Calculated properties

formula  case  theory  remark  result
β-Si3N4(0001) with 6.0 OH and 6.0 NH per nm², carrying the product of Mo(cht)(CO)3 → Mo(cht)(CO)2* + CO  reaction Mo(cht)(CO)2* + H2 → Mo(cht)(CO)(H2)* + CO, supercell area of 1.50 nm²  r2SCAN+rVV10  not checked against measurements; the precursor's own reaction is doubtful; the slab has a lower form  energy change of reaction from isolated reactants to adsorbed products 1.38 eV; reaction energy including product desorption, relative to the separated reactants 1.48 eV; E_des of the gaseous product 0.11 eV
amorphous HfO2 with 6.7×10¹⁴ OH/cm²  (cyclopentadienyl)trimethoxohafnium adsorbed on a full inhibitor layer of acetic acid (bound by AcOH + OH* → C2H3O2* + H2O; 6.7 per nm²), supercell area of 1.19 nm²  optB88-vdW//r2SCAN+rVV10  not checked against measurements; one patch of a glass that a learned potential made  adsorption energy for molecular (undissociated) adsorption, negative if favorable -0.99 eV
bare (110) face of tungsten  MoCl5 adsorbed on a full inhibitor layer of butanal (bound by butanal → C4H7O* + ½ H2; 4.0 per nm²), less one molecule per cell,, supercell area of 1.48 nm²  r2SCAN+rVV10  the inhibitors move aside, over an unknown barrier  shortest chlorine–tungsten distance, from the molecule to the surface 2.43 Å; shortest molybdenum–tungsten distance, from the molecule to the surface 2.60 Å; z(Mo, precursor) − z(top heavy atom, undisturbed layer) -2.4 Å; net Bader charge of the adsorbed molecule -1.64 e
amorphous SiO2 with 4.1 OH per nm²  reaction O-H* + MoO2Cl2 → O-MoO2Cl* + HCl at a full inhibitor layer of (dimethylamino)dimethyl(3,3,3-trifluoropropyl)silane (bound by SiMe2(C2H4CF3)(NMe2) + H* → SiC5H10F3* + C2H7N; 2.1 per nm²), less one molecule per cell,, 1.45 nm² cell, gas at 10 Pa  transition-state theory on HSE06-D3(BJ)//r2SCAN+rVV10  not checked against measurements; one patch of a glass that a learned potential made; the slab has a lower form; with estimated vibrations  log10 of the net rate per site in s⁻¹ at 250 °C, ignoring competing reactions -1.8; log10 of the net rate per site in s⁻¹ at 400 °C, ignoring competing reactions -1.8; log10 of the net rate per site in s⁻¹ at 550 °C, ignoring competing reactions -1.8
amorphous Al2O3 with 7.2 OH per nm²  reaction C10H23Si* + H2 → C10H24Si + H* at a full inhibitor layer of (dimethylamino)dimethyl(octyl)silane (bound by SiMe2(nOct)(NMe2) + H* → SiC10H23* + C2H7N; 2.7 per nm²), 1.11 nm² cell  HSE06-D3(BJ)//r2SCAN+rVV10  r2SCAN+rVV10 missed its lab check on layers' densities and losses; a lower path may exist; crowded by its periodic images; includes a surface proton's move; one patch of a glass that a learned potential made; other bonds change too; the slab has a lower form  activation barrier relative to the adsorbed state 2.39 eV
bare (111) face of copper  reaction [C8H17S]* + Ru(tmm)(CO)3 → [C8H17S]Ru(tmm)(CO)2* + CO (Ru(tmm)(CO)3 = tricarbonyl(trimethylenemethane)ruthenium) at a full inhibitor layer of 1-octanethiol (bound by OctSH → C8H17S* + ½ H2; 6.1 per nm²), in-plane cell area 1.48 nm², pressure of the gas 10 Pa  transition-state theory on r2SCAN+rVV10  not checked against measurements; from a constrained structure, not a true saddle; the final products' energy is unknown; with estimated vibrations  log10 of the net rate per site in s⁻¹ at 150 °C, ignoring competing reactions -109.5; log10 of the net rate per site in s⁻¹ at 250 °C, ignoring competing reactions -88.8; log10 of the net rate per site in s⁻¹ at 350 °C, ignoring competing reactions -74.7
Ru(0001) + (2×2)-O_hcp at θ = 1/4  reaction Ru(EtCp)2 → C14H17Ru* + H* (by C-H scission, with the H going to the surface's O; Ru(EtCp)2 = bis(ethylcyclopentadienyl)ruthenium) at a full inhibitor layer of butanethiol (bound by BuSH → C4H9S* + ½ H2; 5.7 per nm²), less one molecule per cell,, supercell area of 1.76 nm²  optB88-vdW//r2SCAN+rVV10  not checked against measurements; from a constrained structure, not a true saddle; the inhibitors move aside, over an unknown barrier; the reference layer relaxed to a lower form  transition-state energy referenced to the reactants at infinite separation 2.92 eV; activation barrier relative to the adsorbed state 3.73 eV; shift of the transition-state energy by the inhibitor, inhibited less uninhibited surface, each at its best site 3.63 eV
wurtzite CoO(0001) with 5.7 bridging OH per nm² (a model of cobalt's native oxide)  reaction [C4H9S]* + Ru(tmm)(CO)3 → [C4H9S]Ru(tmm)(CO)2* + CO (Ru(tmm)(CO)3 = tricarbonyl(trimethylenemethane)ruthenium) at a full inhibitor layer of butanethiol (bound by BuSH + OH* → C4H9S* + H2O; 5.7 per nm²), 1.40 nm² cell, gas at 10 Pa  transition-state theory on optB88-vdW//r2SCAN+rVV10  not checked against measurements; from a constrained structure, not a true saddle; this method nearly closes the oxide's gap; with estimated vibrations  Arrhenius activation energy of the surface reaction starting from the adsorbed state at 250 °C 6.58 eV; decadic logarithm of the rate coefficient in s⁻¹ for reaction out of the adsorbed state at 250 °C -50.4; log10 of the reaction probability at 250 °C -64.2